Computed values

reaction Ru(CO)4* → Ru(CO)3* + CO* on Ru/Si-terminated CsCl-type RuSi(110) precovered with 16.5 Ru per nm², 0.97 nm² cell | optB88-vdW//rev-vdW-DF2 (remark: the same calculation in rev-vdW-DF2 missed its lab check on clean surfaces' barriers; the program warned about an electronic state; an adsorbed state may be short-lived; it may split as it lands; the top lies below the separated reactants or products) | forward activation barrier from the adsorbed reactant -0.03 eV
adsorbed Co(CO)$_3$(NO) splitting into adsorbed Co(CO)$_3$ and adsorbed NO on the Si-terminated (111) facet of CoSi$_2$, precovered with 3.6 CO nm⁻², 1.12 nm² cell | r2SCAN+rVV10//rev-vdW-DF2 (remark: the same calculation in rev-vdW-DF2 missed its lab check on clean surfaces' barriers; the path may rise further; only an estimate, as no saddle converged) | forward activation barrier from the adsorbed reactant 1.26 eV
the reaction SiHCl3* → SiHCl2* + Cl* on Si-terminated tetragonal MoSi2(112) precovered with 4.0 PF3 per nm², 1.24 nm² cell | optB88-vdW//rev-vdW-DF2 (remark: the same calculation in rev-vdW-DF2 missed its lab check on clean surfaces' barriers; an adsorbed state may be short-lived; the layer has a lower arrangement that the search missed; the search may have missed a lower arrangement of the layer; only an estimate, as no saddle converged) | forward activation barrier from the adsorbed reactant 0.69 eV
the reaction MoOCl4* → MoCl4* + O* on Mo(110) precovered with 14.3 Zn per nm², 1.12 nm² cell | RPBE//rev-vdW-DF2 (remark: only an estimate, as no saddle converged) | forward activation barrier from the adsorbed reactant 1.75 eV | transition-state energy relative to the gas-phase reactant 0.75 eV
the reaction CNH* → CN* + H* on Al-terminated Ni2Al3(10-11) | rev-vdW-DF2 (remark: this method missed its lab check) | forward activation barrier from the adsorbed reactant 1.51 eV
reaction Ru(hfac)2(CO)2* → Ru(hfac)2(CO)* + CO* on Ru(0001) precovered with 13.2 Al per nm², 1.59 nm² cell, hfac: hexafluoroacetylacetonate | optB88-vdW//rev-vdW-DF2 (remark: the same calculation in rev-vdW-DF2 missed its lab check on clean surfaces' barriers; the surface itself rearranges; an adsorbed state may be short-lived; the search may have missed a lower arrangement of the layer) | forward activation barrier from the adsorbed reactant 0.24 eV
elementary step Al(C$_2$H$_5$)$_3$* → Al(C$_2$H$_5$)$_2$* + C$_2$H$_5$* on IrAl(110) (Al/Ir termination) precovered with 9.8 F per nm², 1.02 nm² cell | rev-vdW-DF2 (remark: this method missed its lab check on clean surfaces' barriers; the surface itself rearranges; an adsorbed state may be short-lived; it may split as it lands; the layer has a lower arrangement that the search missed; the saddle has no imaginary mode on a rigid slab; the search may have missed a lower arrangement of the layer; may include a further rebuilding of the surface) | forward activation barrier from the adsorbed reactant 0.00 eV
reaction SiH$_3$OC(CH$_3$)(CHC(CH$_3$)(O))* → SiH$_2$OC(CH$_3$)(CHC(CH$_3$)(O))* + H* on Ni/Si-terminated NiSi(010) (axes b < a < c) | optB88-vdW//rev-vdW-DF2 (remark: the same calculation in rev-vdW-DF2 missed its lab check; a lower, chelated state may have been missed; the barrier may be too low, as DFT didn't follow the whole path) | forward activation barrier from the adsorbed reactant 0.14 eV
reaction Ni(CH3N(CH3)CH2CHN(CH3)CH3)Cl2* → NiCl2* + CH3N(CH3)CH2CHN(CH3)CH3* on Ni-terminated δ-Ni2Si(100) (axes b < a < c) | rev-vdW-DF2 (remark: this method missed its lab check) | forward activation barrier from the adsorbed reactant 0.08 eV
dissociation of adsorbed SiFI₃ into SiFI₂* and I* on Si-terminated Mo₅Si₃(110) | r2SCAN+rVV10//rev-vdW-DF2 (remark: the same calculation in rev-vdW-DF2 missed its lab check) | forward activation barrier from the adsorbed reactant 0.21 eV | transition-state energy relative to the gas-phase reactant -0.56 eV
Ru(CH$_3$CH(CH$_2$)CH$_3$)Cl(CO)$_3$(ads) → Ru(CH$_3$C(CH$_2$)CH$_3$)Cl(CO)$_3$(ads) + H(ads) on RuAl(110) (Al/Ru-terminated) | RPBE//rev-vdW-DF2 (remark: a ligand is bound by another atom than usual) | forward activation barrier from the adsorbed reactant 1.64 eV
splitting of H$_2$* into 2 H* on RhAl(110) terminated by both Al and Rh, with Cl precoverage of 6.9 per nm², 1.01 nm² cell | rev-vdW-DF2 (remark: this method missed its lab check on clean surfaces' barriers) | forward activation barrier from the adsorbed reactant 0.07 eV | transition-state energy relative to the separately adsorbed products 0.36 eV | change in apparent activation energy relative to the clean surface, both measured from the gas phase 0.24 eV
splitting of surface-bound Co(CH$_2$CHCH$_2$)(CO)$_3$ into surface-bound Co(CH$_2$CHCH)(CO)$_3$ and H on the Co/Si-terminated (100) face of CoSi already carrying 20.5 adsorbed cobalt atoms per square nanometer, 1.56 nm² cell | RPBE//rev-vdW-DF2 (remark: may include the slab's own magnetism; an adsorbed state may be short-lived; it may split as it lands; DFT didn't follow the whole path) | forward activation barrier from the adsorbed reactant 1.00 eV
C$_2$H$_5$* → C$_2$H$_4$* + H* on the Si/Ti-terminated C54-TiSi$_2$(131) surface (lattice parameters a < b < c) | RPBE//rev-vdW-DF2 | forward activation barrier from the adsorbed reactant 0.68 eV
the reaction SiH2Cl2* → SiH2Cl* + Cl* on Si-terminated NbSi2(10-12) precovered with 9.1 Cl per nm², 1.53 nm² cell | optB88-vdW//rev-vdW-DF2 (remark: the same calculation in rev-vdW-DF2 missed its lab check on clean surfaces' barriers; the surface itself rearranges; the layer rearranges into a lower form than its reference; an adsorbed state may be short-lived; it may split as it lands; the layer has a lower arrangement that the search missed; counts from the reactant's rearranged layer; the top may be too high, as its layer is in a higher form than the reactant's; the search may have missed a lower arrangement of the layer; may include a further rebuilding of the surface; only an estimate, as no saddle converged) | forward activation barrier from the adsorbed reactant 1.95 eV
cyclo[CCHCHCHCHCH]* → cyclo[CCCHCHCHCH]* + H* on Pt(111) | r2SCAN+rVV10//rev-vdW-DF2 (remark: the same calculation in rev-vdW-DF2 missed its lab check) | forward activation barrier from the adsorbed reactant 1.04 eV
the reaction SiH3Cl* → SiH2Cl* + H* on Si-terminated NiSi2(111) precovered with 5.2 CH2CHCH2 per nm², 1.15 nm² cell | RPBE//rev-vdW-DF2 (remark: the surface itself rearranges; the layer has a lower arrangement that the search missed; the layer rearranges into a higher form than its reference, and a lower one may exist; the search may have missed a lower arrangement of the layer; the reactant is unbound in this method, so this means little) | forward activation barrier from the adsorbed reactant 2.27 eV
reaction Ta(CH3OH)N* → TaN* + CH3OH* on N-terminated ε-TaN(10-11) | r2SCAN+rVV10//rev-vdW-DF2 (remark: the same calculation in rev-vdW-DF2 missed its lab check) | forward activation barrier from the adsorbed reactant 0.99 eV
reaction Al(Me-amd)I2* → AlI2* + Me-amd* on Al/Cu-terminated θ-CuAl2(101), Me-amd: N,N'-dimethylacetamidinate | optB88-vdW//rev-vdW-DF2 (remark: the same calculation in rev-vdW-DF2 missed its lab check; the top lies below the separated reactants or products) | forward activation barrier from the adsorbed reactant 0.29 eV | transition-state energy relative to the gas-phase reactant -1.53 eV
reaction CH$_3$I* → CH$_3$* + I* on Al-terminated D023-ZrAl$_3$(110) | rev-vdW-DF2 (remark: this method missed its lab check) | forward activation barrier from the adsorbed reactant 0.46 eV | transition-state energy relative to the gas-phase reactant -0.04 eV
the reaction NH3* → NH2* + H* on Ir(111) precovered with 1.9 CH2CHCH2 per nm², 1.03 nm² cell | optB88-vdW//rev-vdW-DF2 (remark: the same calculation in rev-vdW-DF2 missed its lab check on clean surfaces' barriers) | forward activation barrier from the adsorbed reactant 1.20 eV | transition-state energy relative to the separately adsorbed products 0.94 eV | change in apparent activation energy relative to the clean surface, both measured from the gas phase 0.18 eV
reaction Ti(N(CH3)2)2Cl2* → Ti(N(CH3)2)Cl2* + N(CH3)2* on Al-terminated γ-TiAl(110) precovered with 3.7 N(CH3)2 per nm², 1.37 nm² cell | rev-vdW-DF2 (remark: this method missed its lab check on clean surfaces' barriers; the layer rearranges into a higher form than its reference, and a lower one may exist) | forward activation barrier from the adsorbed reactant 2.55 eV | transition-state energy relative to the gas-phase reactant 1.96 eV
CH$_3$N(C)CHCHO(ads) → CH$_3$N(C)CHCO(ads) + H(ads) on the Co(0001) surface | optB88-vdW//rev-vdW-DF2 (remark: the same calculation in rev-vdW-DF2 missed its lab check) | forward activation barrier from the adsorbed reactant 0.75 eV
the reaction SiH3Cl* → SiH3* + Cl* on Si-terminated TaSi2(10-12) precovered with 9.2 Cl per nm², 1.53 nm² cell | rev-vdW-DF2 (remark: this method missed its lab check on clean surfaces' barriers; the surface itself rearranges; the layer rearranges into a lower form than its reference; the layer has a lower arrangement that the search missed; the barrier may be too high, as the path starts above the reactants' lowest state; counts from the reactant's rearranged layer; the top may be too high, as its layer is in a higher form than the reactant's; may include a further rebuilding of the surface; the layer is metastable) | forward activation barrier from the adsorbed reactant 2.85 eV
the reaction CH3CH2CH2* → CH3CHCH2* + H* on Si/Ti-terminated Ti5Si3(0001) | RPBE//rev-vdW-DF2 (remark: the program warned about an electronic state) | forward activation barrier from the adsorbed reactant 0.95 eV
SiH$_3$SiH$_2$SiH$_2$* → SiH$_2$SiH$_2$* + SiH$_3$* on the Sc/Si-terminated ScSi(010) surface (lattice parameters c < a < b) | RPBE//rev-vdW-DF2 (remark: an adsorbate has partly split) | forward activation barrier from the adsorbed reactant 0.39 eV
Rh(PF$_3$)_ads → Rh_ads + PF$_3$_ads on rhodium (100) | optB88-vdW//rev-vdW-DF2 (remark: the same calculation in rev-vdW-DF2 missed its lab check; a ligand is bound by another atom than usual; the saddle is mainly another motion than the bond's breaking) | forward activation barrier from the adsorbed reactant 0.02 eV
elementary step CH$_2$NH$_2$* + * → CH$_2$NH* + H* on NiAl(100) with Al termination | optB88-vdW//rev-vdW-DF2 (remark: the same calculation in rev-vdW-DF2 missed its lab check) | forward activation barrier from the adsorbed reactant 0.91 eV
reaction Ti(N(CH3)2)2Cl2* → Ti(N(CH3)2)Cl2* + N(CH3)2* on Al-terminated Al3Ti(110) precovered with 17.1 H per nm², 1.4 nm² cell | RPBE//rev-vdW-DF2 (remark: the layer rearranges into a higher form than its reference, and a lower one may exist; the search may have missed a lower arrangement of the layer; the reactant is unbound in this method, so this means little) | forward activation barrier from the adsorbed reactant 0.51 eV
decomposition of chemisorbed or physisorbed Hf(NH$_2$)F$_2$ to surface-bound Hf(NH$_2$)F and F on Hf/N-terminated HfN(100) | optB88-vdW//rev-vdW-DF2 (remark: the same calculation in rev-vdW-DF2 missed its lab check) | forward activation barrier from the adsorbed reactant 0.86 eV
cleavage of CH$_3$CHCH* into CH$_3$CCH* and H* on Al/Cu-terminated η2-CuAl(001) (setting with b shortest and a longest) | RPBE//rev-vdW-DF2 | forward activation barrier from the adsorbed reactant 1.12 eV
Si$_3$H$_8$* → SiH$_3$SiH$_2$SiH$_2$* + H* step on IrSi(011) with Si termination, axes b < a < c, and 5.1 F per nm² preadsorbed, 1.57 nm² cell | RPBE//rev-vdW-DF2 (remark: an adsorbed state may be short-lived; it may split as it lands; the reactant is unbound in this method, so this means little) | forward activation barrier from the adsorbed reactant 0.15 eV